{"compound": "Al6Ag2NiPt", "space_group": "Amm2", "method": "PBEsol", "electronic density of states near the Fermi level (within about 0.2 eV) [states/eV per atom]": 0.235}
{"compound": "NbSn4S6Se4", "space_group": "P3m1", "system": "+1.2% shear strain between [11-20] and [1-100]", "method": "HSE06+D3(BJ)", "calculated band gap E_g [eV]": 0.00}
{"compound": "LaKBr4", "space_group": "P4/mmm", "method": "HSE06", "enthalpy of formation [eV per atom]": -2.15}
{"compound": "ZrS3", "space_group": "Cmcm", "system": "at 4.5 GPa", "method": "r2SCAN+D3(BJ)", "lattice constant a [Å]": 5.005, "lattice constant b [Å]": 17.40, "lattice parameter c [Å]": 3.582, "mass density [g/cm^3]": 3.992, "average nearest-neighbor distance [Å]": 2.324, "measured": "ZrS3 (monoclinic, P21/m) at ambient pressure: density = 3.66 g/cm³ (298 K)"}
{"compound": "Al2In3N3As2", "space_group": "Cm", "method": "vdW-DF3-opt2", "electronic density of states near the Fermi level (within about 0.2 eV) [states/eV per atom]": 0.066}
{"compound": "scheelite lutetium vanadate", "system": "+1.6% uniaxial strain along [100]", "method": "r2SCAN", "m_e* [mₑ]": 2.27}
{"compound": "NaGeP", "space_group": "R3m", "method": "r2SCAN", "average volume per atom [Å3/atom]": 21.6}
{"compound": "ZnPb2O3", "space_group": "P-3m1", "method": "PBEsol", "remark": "without LO-TO splitting", "highest Γ-point phonon frequency [cm^-1]": 404}
{"compound": "CoMn3V2Si2", "space_group": "R3m", "method": "optB88-vdW", "average volume per atom [Å3/atom]": 11.2}
{"compound": "BeZnPb2As4", "space_group": "Fmm2", "method": "HSE06", "electronic density of states near the Fermi level (within about 0.4 eV) [states/eV per atom]": 0.056}
{"compound": "MgGa2O4", "space_group": "R3m", "method": "PBEsol", "enthalpy of formation [eV per atom]": -2.23}
{"compound": "YAgRb2F6", "space_group": "Fm-3m", "method": "PBEsol", "absorption edge at α = 10 μm⁻¹ [eV]": 6.312, "reflectance R at λ = 589 nm [%]": 4.846, "index of refraction at 589 nm": 1.565, "optical constant k at λ = 589 nm": 0.000, "index of refraction at 193 nm": 1.890, "optical constant k at λ = 193 nm": 0.193}